Formula	experiment	Functional	Calculated largest gap near EF [eV]	Calculated energy gap between occupied and unoccupied states [eV]
elemental silicon	band gap = 1.11 eV (cubic)	HSE06@PBE	1.281	1.281